DFT results

| formula | system | theory | remark | result |
|---|---|---|---|---|
| In₀.₅Ga₀.₅As(110) at zero adsorbate coverage | etch step (*As)2(*AsBr)InBr → the surface without it + InBr(g) (InBr leaving; once the site has reacted with 1 Br2), 1.46 nm^2 surface supercell | HSE06-D3(BJ)//r2SCAN+rVV10 | not checked against measurements; it's only for a move to another site; the alloy is an ordered stand-in | reaction energy (to the adsorbed products, before desorption) 1.62 eV |
| reaction Hf(N(CH3)2)2Cp(NH)* → Hf(N(CH3)2)2CpN* + H* on Hf/N-terminated HfN(100) | - | r2SCAN+rVV10//rev-vdW-DF2 | this method puts whole depositions too far uphill | reaction energy (each species adsorbed separately) 0.25 eV |